OH-terminated amorphous SiO₂ (4.1 OH nm⁻²), reaction O-H* + CoCp2 → O-Co(C5H5)* + CpH (CoCp2 = bis(cyclopentadienyl)cobalt) at a full inhibitor layer of bis(dimethylamino)dimethylsilane (bound by SiMe2(NMe2)2 + H* → SiC4H12N* + C2H7N; 2.1 per nm²), less one molecule per cell,, simulation cell cross-section 1.45 nm²; HSE06-D3(BJ)//r²SCAN+rVV10 (remark: not checked against measurements; from a constrained structure, not a true saddle; one patch of a glass that a learned potential made; the reference layer relaxed to a lower form; the slab has a lower form); energy of the transition state with respect to the separated reactants 0.95 eV; activation energy E_a referenced to the adsorbed state 1.70 eV; increase in TS energy caused by the inhibitor, relative to the uninhibited surface, each at its best site 0.81 eV
NH₂/NH-terminated amorphous Si₃N₄ (4.3 NH₂/nm², 4.3 NH/nm²), reaction [C2H3O2]* + Hf(MeCp)2Me(OMe) → Me* + [C2H3O2]Hf(MeCp)2(OMe) (Hf(MeCp)2Me(OMe) = methoxo(methyl)bis(methylcyclopentadienyl)hafnium) at a full inhibitor layer of acetic acid (bound by AcOH + NH2* → C2H3O2* + NH3; 4.3 per nm²), simulation cell cross-section 1.16 nm²; ωB97M-V//r²SCAN+rVV10 (remark: not checked against measurements; an unconfirmed saddle; its edge-sharing tetrahedra may be unusually reactive; one patch of a glass that a learned potential made; the slab has a lower form); energy of the transition state with respect to the separated reactants 1.75 eV; activation energy E_a referenced to the adsorbed state 2.73 eV
OH-terminated amorphous Al₂O₃ (7.2 OH nm⁻²), reaction O-H* + AlMe2(OiPr) → O-AlMe2* + iPrOH (AlMe2(OiPr) = isopropoxodimethylaluminium) at a full inhibitor layer of (dimethylamino)trimethylsilane (bound by SiMe3(NMe2) + H* → SiC3H9* + C2H7N; 2.7 per nm²), simulation cell cross-section 1.11 nm²; optB88-vdW//r²SCAN+rVV10 (remark: not checked against measurements; one patch of a glass that a learned potential made; the slab has a lower form; the top may be a constrained point on the way into the layer); energy of the transition state with respect to the separated reactants -0.46 eV; increase in TS energy caused by the inhibitor, relative to the uninhibited surface, each at its best site 1.95 eV
bare W(110), reaction Hf(NMe2)4 → C8H23HfN4* + H* (by C-H scission; Hf(NMe2)4 = tetrakis(dimethylamido)hafnium) at a full inhibitor layer of butanoic acid (bound by nPrCOOH → C4H7O* + O* + ½ H2; 4.0 per nm²), less one molecule per cell,, 1.48 nm² cell; optB88-vdW//r²SCAN+rVV10 (remark: not checked against measurements); energy of the transition state with respect to the separated reactants -1.03 eV; activation energy E_a referenced to the adsorbed state 0.49 eV; increase in TS energy caused by the inhibitor, relative to the uninhibited surface, each at its best site 1.90 eV; adsorbed-product state energy with respect to the isolated reactants -1.48 eV
OH-terminated amorphous HfO₂ (6.7 OH nm⁻²), reaction O-H* + Ru(tmm)(CO)3 → O-Ru(CO)3(tmm·H)* (Ru(tmm)(CO)3 = tricarbonyl(trimethylenemethane)ruthenium) at a full inhibitor layer of (dimethylamino)trimethylsilane (bound by SiMe3(NMe2) + H* → SiC3H9* + C2H7N; 2.5 per nm²), less one molecule per cell,, simulation cell cross-section 1.19 nm²; rev-vdW-DF2//r²SCAN+rVV10 (remark: not checked against measurements; one patch of a glass that a learned potential made); energy of the transition state with respect to the separated reactants 1.26 eV; activation energy E_a referenced to the adsorbed state 1.93 eV; increase in TS energy caused by the inhibitor, relative to the uninhibited surface, each at its best site 0.73 eV; adsorbed-product state energy with respect to the isolated reactants 0.08 eV
clean (0001) surface of ruthenium, reaction [C5H9O2]* + Ru(tmm)(CO)3 → [C5H9O2]Ru(tmm)(CO)2* + CO (Ru(tmm)(CO)3 = tricarbonyl(trimethylenemethane)ruthenium) at a full inhibitor layer of pivalic acid (bound by tBuCOOH → C5H9O2* + ½ H2; 3.8 per nm²), less one molecule per cell,, simulation cell cross-section 1.57 nm²; optB88-vdW//r²SCAN+rVV10 (remark: not checked against measurements; from a constrained structure, not a true saddle; the products lie above the transition state); energy of the transition state with respect to the separated reactants 0.36 eV
pristine TiN(100), reaction [C2H5O]* + Ru(EtCp)(dmpd) → dmpd* + [C2H5O]Ru(EtCp) (Ru(EtCp)(dmpd) = (2,4-dimethylpentadienyl)(ethylcyclopentadienyl)ruthenium) at a full inhibitor layer of ethanol (bound by EtOH → C2H5O* + ½ H2; 6.7 per nm²), less one molecule per cell,, simulation cell cross-section 1.78 nm²; r²SCAN+rVV10 (remark: not checked against measurements; from a constrained structure, not a true saddle); energy of the transition state with respect to the separated reactants 4.78 eV; activation energy E_a referenced to the adsorbed state 5.49 eV
clean (001) surface of C54-type TiSi₂, reaction [C4H9O3P]H* + HfCl4 → [C4H9O3P]HfCl3* + HCl at a full inhibitor layer of butylphosphonic acid (bound by BuPO3H2 → PC4H10O3* + H*; 3.8 per nm²), simulation cell cross-section 1.57 nm²; rev-vdW-DF2//r²SCAN+rVV10 (remark: not checked against measurements; the slab has a lower form); energy of the transition state with respect to the separated reactants -0.50 eV; activation energy E_a referenced to the adsorbed state 0.59 eV
amorphous TiO2 with 4.1 OH per nm², reaction O-[C6H11]* + Hf(NMe2)4 → O-Hf(NMe2)3* + [C6H11]NMe2 (Hf(NMe2)4 = tetrakis(dimethylamido)hafnium) at a full inhibitor layer of 3-hexyne (bound by hexyne + H* → C6H11*; 2.7 per nm²), 1.46 nm² cell; r²SCAN+rVV10 (remark: not checked against measurements; one patch of a glass that a learned potential made); energy of the transition state with respect to the separated reactants 0.09 eV; activation energy E_a referenced to the adsorbed state 0.76 eV; adsorbed-product state energy with respect to the isolated reactants -1.66 eV; reaction energy including product desorption, relative to the separated reactants -1.26 eV
bare Mo(110), reaction Mo(NtBu)2(NMe2)2 → Mo(NtBu)(NMe2)2* + NtBu* (Mo(NtBu)2(NMe2)2 = bis(tert-butylimido)bis(dimethylamido)molybdenum) at a full inhibitor layer of butylphosphonic acid (bound by BuPO3H2 → PC4H10O3* + ½ H2; 5.9 per nm²), 1.54 nm² cell; r²SCAN+rVV10 (remark: not checked against measurements; a structure isn't fully relaxed; a surface atom is drawn up, over an unknown barrier; from a constrained structure, not a true saddle; its electronic state is in doubt); energy of the transition state with respect to the separated reactants 7.29 eV; activation energy E_a referenced to the adsorbed state 7.91 eV; increase in TS energy caused by the inhibitor, relative to the uninhibited surface, each at its best site 12.12 eV
clean (111) surface of copper, reaction [CH3O3S]* + HfCp(NMe2)3 → NMe2* + [CH3O3S]Hf(C5H5)(NMe2)2 (HfCp(NMe2)3 = (cyclopentadienyl)tris(dimethylamido)hafnium) at a full inhibitor layer of methanesulfonic acid (bound by MeSO3H → CH3SO3* + ½ H2; 5.4 per nm²), simulation cell cross-section 1.48 nm²; rev-vdW-DF2//r²SCAN+rVV10 (remark: not checked against measurements; a surface atom is drawn up, over an unknown barrier; an inhibitor lifts off the surface, over an unknown barrier; from a constrained structure, not a true saddle; the reference layer relaxed to a lower form); energy of the transition state with respect to the separated reactants 1.27 eV; activation energy E_a referenced to the adsorbed state 1.90 eV